First-principles data

| formula | case | theory | remark | isotropic hyperfine interaction with the indium-115 nucleus [MHz] | ¹¹⁵In A-tensor principal value (smallest by absolute value) [MHz] | principal hyperfine parameter Aii of ¹¹⁵In (second largest in magnitude) [MHz] | ¹¹⁵In HFCC (largest-magnitude principal component) [MHz] |
|---|---|---|---|---|---|---|---|
| a-InGaZnO4 cooled at a rate of 3 × 10¹² K/s | In atom (neighbours O at 2.09, 2.11, 2.13, 2.18 and 2.23 Å; nearest metal Zn at 2.97 Å; 2.16 Å from the defect) at an O vacancy holding one H (charge 0; as H on metal; the missing O was bonded to 3 In; nearest metals In at 2.1 Å, In at 2.1 Å, In at 2.2 Å, Zn at 2.9 Å and Ga at 3.5 Å) | HSE06 on r2SCAN geometries | not checked against measurements; a learned potential made the glass; it may ionize in a larger cell; this method's Ga and In couplings were 30 to 70% too small in two measured radicals; the isotropic part lacks core polarization; this form is never the stable one in HSE06 | 900 | 866 | 867 | 967 |
| amorphous In-Ga oxide (In:Ga = 1:2) | In atom (neighbours O at 2.08, 2.09, 2.14, 2.17, 2.21 and 2.34 Å; nearest metal Ga at 2.85 Å; 5.03 Å from the defect) at an O vacancy (charge +1; the missing O was bonded to 1 In and 3 Ga; nearest metals Ga at 1.8 Å, Ga at 1.8 Å, Ga at 2.3 Å, In at 2.8 Å and Ga at 3.1 Å) | HSE06 on r2SCAN geometries | not checked against measurements; a learned potential made the glass; this method's Ga and In couplings were 30 to 70% too small in two measured radicals; the isotropic part lacks core polarization; this form is never the stable one in HSE06 | 100 | 98.0 | 98.0 | 104 |
| a-In–Ga–Zn–O with cation ratio In:Ga:Zn = 1:2:1 | In atom (neighbours O at 2.10, 2.17, 2.17, 2.25, 2.28 and 2.38 Å; nearest metal Ga at 3.05 Å; 4.31 Å from the defect) at an O vacancy (charge +1; the missing O was bonded to 1 In and 2 Ga; nearest metals Ga at 1.6 Å, Ga at 2.8 Å, In at 2.8 Å, In at 2.9 Å and Zn at 3.2 Å) | r²SCAN | not checked against measurements; a learned potential made the glass; this method's Ga and In couplings were 30 to 70% too small in two measured radicals; the isotropic part lacks core polarization; this form is never the stable one in HSE06 | 125 | 124 | 124 | 127 |
| a-In–Ga–Zn–O with cation ratio In:Ga:Zn = 1:1:2 | In atom (neighbours O at 2.08, 2.12, 2.12 and 2.18 Å; nearest metal Zn at 2.81 Å; 1.96 Å from the defect) with the most spin in its sphere at an O vacancy (charge +1; the missing O was bonded to 3 In and 1 Zn; nearest metals In at 2.0 Å, Zn at 2.0 Å, In at 2.4 Å, In at 2.8 Å and Zn at 3.7 Å) | LAK on r2SCAN geometries | not checked against measurements; a learned potential made the glass; the isotropic part lacks core polarization; this form is never the stable one in HSE06 | 2277 | 2210 | 2215 | 2406 |
| amorphous In-Ga-Zn oxide (In:Ga:Zn = 3:1:2) | In atom (neighbours O at 2.04, 2.13, 2.16, 2.26, 2.33 and 2.37 Å; nearest metal Zn at 3.03 Å; 3.87 Å from the defect) at interstitial H (charge 0; as H on metal; nearest metals Zn at 1.7 Å, Zn at 1.8 Å, Zn at 3.0 Å, In at 3.6 Å and In at 3.7 Å) | HSE06 on r2SCAN geometries | a learned potential made the glass; the structure isn't a minimum in HSE06; this method's Ga and In couplings were 30 to 70% too small in two measured radicals; the isotropic part lacks core polarization; this form is never the stable one in HSE06 | -60.7 | -60.1 | -60.7 | -61.4 |
| a-InZnO (In:Zn = 1:2) | In atom (neighbours O at 2.17, 2.19, 2.20, 2.21, 2.23 and 2.32 Å; nearest metal Zn at 3.09 Å; 6.02 Å from the defect) at an O vacancy (charge +1; the missing O was bonded to 1 In and 3 Zn; nearest metals In at 2.2 Å, Zn at 2.4 Å, Zn at 2.5 Å, Zn at 2.6 Å and Zn at 3.3 Å) | HSE06 on r2SCAN geometries | not checked against measurements; a learned potential made the glass; the structure isn't a minimum in HSE06; it may ionize in a larger cell; this method's Ga and In couplings were 30 to 70% too small in two measured radicals; the isotropic part lacks core polarization; this form is never the stable one in HSE06 | 25.4 | 24.4 | 24.4 | 27.5 |
| a-In–Ga–Zn–O with cation ratio In:Ga:Zn = 1:1:4 | In atom (neighbours O at 2.10, 2.11, 2.16, 2.24 and 2.25 Å; nearest metal Zn at 3.12 Å; 4.42 Å from the defect) at an O vacancy (charge +1; the missing O was bonded to 2 Ga and 2 Zn; nearest metals Ga at 1.8 Å, Ga at 1.9 Å, Zn at 2.5 Å, Zn at 2.7 Å and Zn at 3.3 Å) | HSE06 on r2SCAN geometries | not checked against measurements; a learned potential made the glass; it may ionize in a larger cell; this method's Ga and In couplings were 30 to 70% too small in two measured radicals; the isotropic part lacks core polarization; this form is never the stable one in HSE06 | 323 | 316 | 316 | 336 |
| a-InZnO (In:Zn = 1:3) | In atom (neighbours O at 2.10, 2.10, 2.12, 2.21 and 2.27 Å; nearest metal Zn at 3.26 Å; 2.6 Å from the defect) at an O vacancy (charge +1; the missing O was bonded to 2 In and 2 Zn; nearest metals In at 1.8 Å, Zn at 2.3 Å, In at 2.6 Å, Zn at 3.2 Å and Zn at 3.3 Å) | LAK on r2SCAN geometries | not checked against measurements; a learned potential made the glass; it may ionize in a larger cell; the isotropic part lacks core polarization; this form is never the stable one in HSE06 | 38.0 | 32.0 | 33.0 | 51.0 |